Calculated properties

harmonic transition-state theory on r2SCAN+rVV10//rev-vdW-DF2 gives the reaction Ru(CH3NC(CH3)NCH2)(Me-amd)(CO)2* → Ru(Me-amd)(CO)2* + CH3NC(CH3)NCH2* on Al/Ru-terminated RuAl(110) (Me-amd: N,N'-dimethylacetamidinate) (remark: the same calculation in rev-vdW-DF2 missed its lab check on barriers; the barrier may be far too high, as the path may not begin at the reactant's lowest pose; the slab's lower magnetic state isn't used) a decadic logarithm of the forward rate coefficient in s⁻¹ at 200 °C of 1.5, a decadic logarithm of the forward rate coefficient in s⁻¹ at 300 °C of 3.5, a decadic logarithm of the forward rate coefficient in s⁻¹ at 400 °C of 5.0 and a log10 of the backward rate constant in site⁻¹ s⁻¹ at 300 °C and unit coverages of -0.9.
harmonic transition-state theory on RPBE//rev-vdW-DF2 predicts that the reaction MoI4* → MoI3* + I* on Si-terminated Mo3Si(110) precovered with 7.4 Cl per nm² (1.35 nm² cell) (remark: the layer rearranges into a higher form than its reference, and a lower one may exist; may be too fast, as any rise to the separated fragments isn't counted; the reactant is unbound in this method, so this means little) has a decadic logarithm of the forward rate coefficient in s⁻¹ at 200 °C of 9.3, a decadic logarithm of the forward rate coefficient in s⁻¹ at 300 °C of 9.9 and a decadic logarithm of the forward rate coefficient in s⁻¹ at 400 °C of 10.2.
harmonic transition-state theory on r2SCAN+rVV10//rev-vdW-DF2 gives the decomposition of surface-bound Ir(CH$_2$CHCH$_2$)$_3$ to surface-bound Ir(CH$_2$CHCH$_2$)$_2$(CH$_2$CHCH) and H on Ir(111) with 5.6 coadsorbed NH per nm² (1.61 nm² cell) (remark: the same calculation in rev-vdW-DF2 missed its lab check on clean surfaces' barriers; the layer has a lower arrangement that the search missed; the search may have missed a lower arrangement of the layer; may be too fast, as any rise to the separated fragments isn't counted) a decadic logarithm of the forward rate coefficient in s⁻¹ at 200 °C of 7.0, a decadic logarithm of the forward rate coefficient in s⁻¹ at 300 °C of 8.0, a decadic logarithm of the forward rate coefficient in s⁻¹ at 400 °C of 8.7 and a log10 γ (reaction probability per gas-phase collision with the surface, no blocking by the layer, 300 °C) of -1.8.
harmonic transition-state theory on RPBE//rev-vdW-DF2 predicts that the reaction CH2CHCH* → CHCHCH* + H* on Al/Cu-terminated θ-CuAl2(101) (remark: the surface itself rearranges) has a decadic logarithm of the forward rate coefficient in s⁻¹ at 200 °C of 2.1, a decadic logarithm of the forward rate coefficient in s⁻¹ at 300 °C of 4.0, a decadic logarithm of the forward rate coefficient in s⁻¹ at 400 °C of 5.4 and a log10 of the backward rate constant in site⁻¹ s⁻¹ at 300 °C and unit coverages of 5.7.
harmonic transition-state theory on optB88-vdW//rev-vdW-DF2 predicts that the reaction Zr(CH3O)* → Zr* + CH3O* on Al-terminated D023-ZrAl3(110) (remark: the same calculation in rev-vdW-DF2 missed its lab check on barriers) has a decadic logarithm of the forward rate coefficient in s⁻¹ at 200 °C of -2.7, a decadic logarithm of the forward rate coefficient in s⁻¹ at 300 °C of -0.2, a decadic logarithm of the forward rate coefficient in s⁻¹ at 400 °C of 1.6 and a log10 of the backward rate constant in site⁻¹ s⁻¹ at 300 °C and unit coverages of 5.1.
harmonic transition-state theory on optB88-vdW//rev-vdW-DF2 gives the reaction COH* → OH* + C* on Rh(100) (remark: the same calculation in rev-vdW-DF2 missed its lab check on barriers) a decadic logarithm of the forward rate coefficient in s⁻¹ at 200 °C of 0.5, a decadic logarithm of the forward rate coefficient in s⁻¹ at 300 °C of 2.6, a decadic logarithm of the forward rate coefficient in s⁻¹ at 400 °C of 4.0 and a log10 of the backward rate constant in site⁻¹ s⁻¹ at 300 °C and unit coverages of -0.4.
harmonic transition-state theory on r2SCAN+rVV10//rev-vdW-DF2 gives cyclo[CH(SiH$_3$)CHCHCHCH]* dissociating to (Cp)* + SiH$_3$* on the molybdenum/silicon-terminated tetragonal MoSi$_2$(110) surface (remark: the same calculation in rev-vdW-DF2 missed its lab check on barriers; the barrier may be far too high, as the path may not begin at the reactant's lowest pose) a decadic logarithm of the forward rate coefficient in s⁻¹ at 200 °C of 1.5, a decadic logarithm of the forward rate coefficient in s⁻¹ at 300 °C of 3.6, a decadic logarithm of the forward rate coefficient in s⁻¹ at 400 °C of 5.1, a log10 of the backward rate constant in site⁻¹ s⁻¹ at 300 °C and unit coverages of 6.4 and a log10 of the reactive uptake coefficient per gas-surface collision at T = 300 °C of 0.0.
harmonic transition-state theory on r2SCAN+rVV10//rev-vdW-DF2 gives the decomposition of surface-bound CH$_3$OH to surface-bound CH$_3$O and H on Ru(0001) with 5.9 coadsorbed Cl atoms per nm² (1.02 nm² cell) (remark: the same calculation in rev-vdW-DF2 missed its lab check on clean surfaces' barriers) a decadic logarithm of the forward rate coefficient in s⁻¹ at 200 °C of 3.9, a decadic logarithm of the forward rate coefficient in s⁻¹ at 300 °C of 5.6, a decadic logarithm of the forward rate coefficient in s⁻¹ at 400 °C of 6.8 and a log10 of the backward rate constant in site⁻¹ s⁻¹ at 300 °C and unit coverages of 5.1.
harmonic transition-state theory on r2SCAN+rVV10//rev-vdW-DF2 gives the reaction Mo((CH3)3CN)2Cl2* → Mo((CH3)3CN)2Cl* + Cl* on Mo(110) precovered with 3.4 C2H5 per nm² (1.75 nm² cell) (remark: the same calculation in rev-vdW-DF2 missed its lab check on clean surfaces' barriers; it may split as it lands; the saddle has no imaginary mode on a rigid slab; may be too fast, as any rise to the separated fragments isn't counted) a decadic logarithm of the forward rate coefficient in s⁻¹ at 200 °C of 11.6, a decadic logarithm of the forward rate coefficient in s⁻¹ at 300 °C of 11.7 and a decadic logarithm of the forward rate coefficient in s⁻¹ at 400 °C of 11.8.
harmonic transition-state theory on RPBE//rev-vdW-DF2 predicts that the reaction Al(dmap)Cl* → Al(dmap)* + Cl* on Al/Cu-terminated η2-CuAl(001) (axes b < c < a) (dmap: 1-dimethylamino-2-propoxide) (remark: the saddle has no imaginary mode on a rigid slab) has a decadic logarithm of the forward rate coefficient in s⁻¹ at 200 °C of 7.3, a decadic logarithm of the forward rate coefficient in s⁻¹ at 300 °C of 8.2, a decadic logarithm of the forward rate coefficient in s⁻¹ at 400 °C of 8.8 and a log10 of the backward rate constant in site⁻¹ s⁻¹ at 300 °C and unit coverages of 7.8.
harmonic transition-state theory on rev-vdW-DF2 predicts that the reaction AlH(N(CH3)2)2* → AlH(N(CH3)2)* + N(CH3)2* on Al-terminated Ni2Al3(10-11) (remark: this method missed its lab check on barriers) has a decadic logarithm of the forward rate coefficient in s⁻¹ at 200 °C of 6.1, a decadic logarithm of the forward rate coefficient in s⁻¹ at 300 °C of 7.4, a decadic logarithm of the forward rate coefficient in s⁻¹ at 400 °C of 8.3, a log10 of the backward rate constant in site⁻¹ s⁻¹ at 300 °C and unit coverages of 7.9 and a log10 of the reactive uptake coefficient per gas-surface collision at T = 300 °C of 0.0.
harmonic transition-state theory on optB88-vdW//rev-vdW-DF2 gives the reaction SiH3CH3* → SiH2CH3* + H* on Si-terminated CoSi2(111) precovered with 4.0 (Cp) per nm² (1.49 nm² cell) (remark: the same calculation in rev-vdW-DF2 missed its lab check on clean surfaces' barriers; the layer has a lower arrangement that the search missed; the barrier may be too high, as the path starts above the reactants' lowest state; the saddle is mainly another motion than the bond's breaking) a decadic logarithm of the forward rate coefficient in s⁻¹ at 200 °C of -2.9, a decadic logarithm of the forward rate coefficient in s⁻¹ at 300 °C of -0.4, a decadic logarithm of the forward rate coefficient in s⁻¹ at 400 °C of 1.3 and a log10 γ (reaction probability per gas-phase collision with the surface, no blocking by the layer, 300 °C) of -11.9.